Simulation summary

With DFT-r2SCAN, we obtain for La5IrSe4 in I4/mmm a bulk modulus B of 70 GPa.

Calculations on alpha-lanthanum metaborate with r2SCAN+rVV10 yield a bulk modulus B of 135 GPa.